1. Si, C-Cr pair (C_Si–Crᵢ), charge 0, spin 2, about Cs symmetry, nucleus: Si with 4 Si at 2.35 to 2.38 Å, 5.02 Å from the atom with the most spin, mean of 2 alike: HSE (remark: the isotropic part lacks core polarization) ²⁹Si isotropic hyperfine coupling constant -5.35 MHz, ²⁹Si anisotropic HFCC A_aniso (A∥ = A_iso + 2A_aniso) -0.39 MHz
2. 4H-SiC, F incorporated on the C sublattice (F_C), 4H polytype, charge +2, spin 1/2, on the quasi-cubic site of C, about Cs symmetry, nucleus: Si with 4 C at 1.87 to 1.89 Å, 3.08 Å from the atom with the most spin: DD-PBE0 on HSE06 geometries (remark: this charge is never the stable one; the isotropic part lacks core polarization) ²⁹Si isotropic hyperfine coupling constant -25.2 MHz, ²⁹Si anisotropic HFCC A_aniso (A∥ = A_iso + 2A_aniso) -0.67 MHz
3. beta-Si3N4 (P63/m), Pt on Si's site, charge -3, spin 1/2, about C1 symmetry, nucleus: Si with 4 N at 1.66 to 1.77 Å, 3.26 Å from the atom with the most spin: HSE (remark: the isotropic part lacks core polarization) ²⁹Si isotropic hyperfine coupling constant 6.60 MHz, ²⁹Si anisotropic HFCC A_aniso (A∥ = A_iso + 2A_aniso) -1.47 MHz